Computed values

According to DFT-PBEsol, a neutral S-on-P antisite in Au3PS3 in R3c (28-atom cell, from the pure elements) has a formation energy E_f of 1.30 eV. At the AM05 level, a neutral vacancy on the potassium sublattice (12-fold site) in K3NbO8 (potassium niobium oxide) in I-42m (24-atom host supercell, chemical potentials taken from the elemental phases) (remark: doubtful: it includes the strain energy of another functional's geometry) shows a formation energy E_f of 3.96 eV. According to DFT-r2SCAN, a neutral Al vacancy (site 3 of 4) in kyanite (Al2SiO5) in P-1 (32-atom cell, from the pure elements) has a formation energy E_f of 13.79 eV. At the MACE-MPA-0 (machine-learned potential) level, a neutral Ga interstitial in Ga3PAs2 in P3m1 (24-atom cell, from the pure elements) shows a formation energy E_f of 2.34 eV. At the SevenNet-l3i5 (machine-learned potential) level, a neutral vacancy on the silicon sublattice in ordered Ge0.5Si0.5O2 in C2 (36-atom host supercell, chemical potentials taken from the elemental phases) shows a formation energy E_f of 14.34 eV. At the SevenNet-l3i5+D3(BJ) (machine-learned potential) level, a neutral antimony-on-tellurium antisite (site 4 of 5) in Sb6Se4Te5 in P1 (30-atom host supercell, chemical potentials taken from the elemental phases) shows a formation energy E_f of 0.44 eV. At the DFT-PBE level, a neutral vacancy on the oxygen sublattice (3-fold site) in Ga3PO7 in R3m (33-atom host supercell, chemical potentials taken from the elemental phases) (remark: doubtful: it includes the strain energy of another functional's geometry) shows a formation energy E_f of 4.24 eV. According to DFT-PBEsol, a neutral Bi-on-Pd antisite in Pd3Bi2S2 in R-3m (28-atom cell, from the pure elements) has a formation energy E_f of 2.01 eV. According to DFT-r2SCAN, a neutral vacancy on the scandium sublattice in ordered Sc0.5In0.5N in R-3m (32-atom host supercell, chemical potentials taken from the elemental phases) (remark: doubtful) has a formation energy E_f of 9.81 eV. At the DFT-PBE level, a neutral Si vacancy in Hf2SnSiO8 in I-4m2 (48-atom cell, from the pure elements) shows a formation energy E_f of 13.62 eV. At the DFT-PBEsol level, a neutral phosphorus-on-aluminum antisite in ordered Ga0.5Al0.5P in P-4m2 (32-atom host supercell, chemical potentials taken from the elemental phases) shows a formation energy E_f of 3.05 eV. According to DFT-PBE, a neutral Se-on-Sb antisite (next to 3 Se) in a sheet of BiSb3Se3Te3 (20-atom cell, from the pure elements) (remark: doubtful: it includes the strain energy of another functional's geometry) has a formation energy E_f of 1.16 eV. According to DFT (LDA), a neutral vacancy on the nitrogen sublattice (next to 6 Hf) in ordered Hf0.75Zr0.25N in Pm-3m (32-atom host supercell, chemical potentials taken from the elemental phases) (remark: doubtful: it includes the strain energy of another functional's geometry) has a formation energy E_f of 4.27 eV. At the DFT-PBE level, a neutral vacancy on the gallium sublattice in Ga2AlAs2P in I-4m2 (30-atom host supercell, chemical potentials taken from the elemental phases) shows a formation energy E_f of 3.87 eV. According to DFT-r2SCAN, a neutral vacancy on the sulfur sublattice (site 2 of 2) in ordered ZnSe0.5S0.5 in P3m1 (32-atom host supercell, chemical potentials taken from the elemental phases) has a formation energy E_f of 4.14 eV. According to PBE+D3(BJ), a neutral silicon-on-carbon antisite in ordered Sn0.25Si0.75C in P-43m (32-atom host supercell, chemical potentials taken from the elemental phases) has a formation energy E_f of 2.87 eV. According to DFT-r2SCAN, a neutral Hg vacancy (site 2 of 3) in CdHgTe2 in Cm (36-atom cell, from the pure elements) (remark: doubtful) has a formation energy E_f of 1.76 eV. At the DFT (LDA) level, a neutral arsenic-on-antimony antisite (next to 4 Al) in GaAl6As5Sb2 in Cm (42-atom host supercell, chemical potentials taken from the elemental phases) shows a formation energy E_f of -0.81 eV. According to MACE-MPA-0 (machine-learned potential), a neutral La interstitial in LaYTa2O8 in P2 (24-atom cell, from the pure elements) has a formation energy E_f of 3.77 eV. According to PET-OMat-S (machine-learned potential), a neutral vacancy on the indium sublattice (next to 1 In and 3 Se) in ordered InSe0.5S0.5 in Pmn2_1 (32-atom host supercell, chemical potentials taken from the elemental phases) (remark: doubtful: it relaxed to a cell whose proportions differ from the given one's by over 8%) has a formation energy E_f of 2.46 eV. At the DFT-PBE level, a neutral vacancy on the silicon sublattice in CaPd2Si2 (calcium palladium silicide) in I4/mmm (25-atom host supercell, chemical potentials taken from the elemental phases) (remark: doubtful: it includes the strain energy of another functional's geometry) shows a formation energy E_f of 1.69 eV. At the SevenNet-0+D3(BJ) (machine-learned potential) level, a neutral vacancy on the oxygen sublattice (next to 1 Al, 2 Ga and 1 Zn) in Zn2Ga3AlO8 (zinc gallium aluminum oxide) in R-3m (28-atom host supercell, chemical potentials taken from the elemental phases) shows a formation energy E_f of 5.85 eV. At the MACE-MPA-0 (machine-learned potential) level, neutral interstitial hydrogen in ZrTi2N3 (zirconium titanium nitride) in P-3m1 (24-atom host supercell, chemical potentials taken from the elemental phases) shows a formation energy E_f of 1.29 eV. According to DFT-PBE, a neutral vacancy on the selenium sublattice (next to 3 Mo) in ordered W0.5Mo0.5Se2 in P-6m2 (24-atom supercell at -1.2% equibiaxial strain parallel to (0001), pure elements as reservoirs) (remark: doubtful: it includes the strain energy of another functional's geometry) has a formation energy E_f of 2.35 eV.